{"formula": "trigonal Se1 Ta1 Te3 Zr1", "sg": "P3m1", "case": "(0001) biaxial strain, ε = +1%", "xc": "r²SCAN+D3(BJ)", "a [Å]": 3.824, "lattice parameter c [Å]": 13.23, "crystal density [g/cm3]": 7.275, "mean NN distance [Å]": 2.780, "shortest Zr–neighbor distance in the first coordination shell [Å]": 2.676, "longest Zr bond length in the first coordination shell [Å]": 2.896}